Calculations on an isolated Fe adatom on the clean (010) surface of NiSi (space group Pnma, shortest axis b) (any adsorbate–surface reaction included) with RPBE (remark: the same calculation in r2SCAN+rVV10 missed its lab check; it reacts with the surface, and a lower structure may well be missing; the thin slab distorts; the surface is metastable, as it has a lower form) yield a binding energy against the free atom (positive if bound) of 4.23 eV.

With rev-vdW-DF2, we obtain for an isolated copper atom adsorbed on pristine monoclinic WO₃(001) (unreacted with the surface) (remark: the same calculation in r2SCAN+rVV10 missed its lab check) a binding energy against the free atom (positive if bound) of 3.14 eV.

Calculations on a Fe adatom on bare MgO(100) (unreacted with the surface) with rev-vdW-DF2 (remark: the same calculation in r2SCAN+rVV10 missed its lab check) yield a binding energy against the free atom (positive if bound) of 1.44 eV.

Calculations on one Nb atom adsorbed on the Ta-terminated side of a clean θ-TaN(0001) slab (unreacted with the surface) with r2SCAN+rVV10 (remark: this method missed its lab check; the program warned about an electronic state; the slab's magnetism may be an artefact) yield a binding energy against the free atom (positive if bound) of 6.14 eV.

Calculations on a single Fe adatom on W(110)-(2×1)-O with 0.5 ML of O in threefold hollow sites (any adsorbate–surface reaction included) with RPBE (remark: the same calculation in r2SCAN+rVV10 missed its lab check; it reacts with the surface, and a lower structure may well be missing) yield a binding energy against the free atom (positive if bound) of 2.96 eV.

Calculations on a single Mg adatom on bare Ge(100), with buckled dimers (p(2×2)) (unreacted with the surface) with rev-vdW-DF2 (remark: the same calculation in r2SCAN+rVV10 missed its lab check) yield a binding energy against the free atom (positive if bound) of 1.51 eV.

With RPBE, we obtain for a lone Fe ad-atom on Rh(111) (unreacted with the surface) (remark: the same calculation in r2SCAN+rVV10 missed its lab check) a binding energy against the free atom (positive if bound) of 3.57 eV.

With PBEsol, we obtain for a single Al adatom on 1L-MoTe₂ (unreacted with the surface) (remark: the same calculation in r2SCAN+rVV10 missed its lab check) a binding energy against the free atom (positive if bound) of 1.57 eV.

With PBEsol, we obtain for a single Ti adatom on hydroxylated α-Al2O3(0001), with 15.3 bridging OH per nm² (including any reaction with the surface) (remark: the same calculation in r2SCAN+rVV10 missed its lab check; includes the adatoms' reaction with the surface's H; it reacts with the surface, and a lower structure may well be missing) a binding energy against the free atom (positive if bound) of 6.67 eV.

Calculations on a Pt adatom on bare RuAl(110) (unreacted with the surface) with r2SCAN+rVV10 (remark: this method missed its lab check; the program warned about an electronic state; the slab's magnetism may be an artefact) yield a binding energy against the free atom (positive if bound) of 5.84 eV.

With HSE06+D3(BJ)//r2SCAN+rVV10, we obtain for an adsorbed Nb monomer on Si(100)-(2×1) with one H at each end of every surface dimer (any adsorbate–surface reaction included) (remark: the same calculation in r2SCAN+rVV10 missed its lab check; an atom lies within the surface; it reacts with the surface, and a lower structure may well be missing) a binding energy against the free atom (positive if bound) of 4.31 eV.

Calculations on a single Nb adatom on 1L-MoSe₂ (unreacted with the surface) with HSE06+D3(BJ)//r2SCAN+rVV10 (remark: the same calculation in r2SCAN+rVV10 missed its lab check) yield a binding energy against the free atom (positive if bound) of 2.44 eV.